Simulation summary

When orthorhombic Cu5P [Cmmm] is calculated with r²SCAN, the elastic modulus c44 is 54.8 GPa, the elastic modulus c55 is 69.7 GPa and the elastic modulus c66 is 61.6 GPa. When monoclinic BiCa8In2 [C2/m] is calculated with r²SCAN, the elastic modulus c46 is 0.4 GPa. When orthorhombic C4H3BF2LiNO4 [Pnma] is calculated with r²SCAN+rVV10, the elastic modulus c44 is 11.9 GPa, the elastic modulus c55 is 3.2 GPa and the elastic modulus c66 is 6.1 GPa. We ran r²SCAN on Ca2HfTiP4 [P2/m] and found that its elastic modulus c46 is 22.8 GPa. When orthorhombic GaGeTi [Cmcm] is calculated with r²SCAN, the elastic modulus c44 is 74.7 GPa, the elastic modulus c55 is 124 GPa and the elastic modulus c66 is 83.4 GPa. We ran r²SCAN on monoclinic IrK2Na2O4 [P2_1/c] and found that its elastic modulus c11 is 73.5 GPa, its elastic modulus c12 is 33.6 GPa, its elastic modulus c13 is 43.8 GPa, its elastic modulus c22 is 77.1 GPa, its elastic modulus c23 is 41.8 GPa and its elastic modulus c33 is 72.2 GPa. When Sc6Zr2N [C2/c] is calculated with r²SCAN, the elastic modulus c44 is 43.0 GPa, the elastic modulus c55 is 35.6 GPa, the elastic modulus c66 is 37.2 GPa, the elastic modulus c15 is -1.4 GPa, the elastic modulus c25 is 2.9 GPa and the elastic modulus c35 is -4.0 GPa. When monoclinic Se4Ti2V [Cm] is calculated with r²SCAN, the elastic modulus c46 is 6.8 GPa.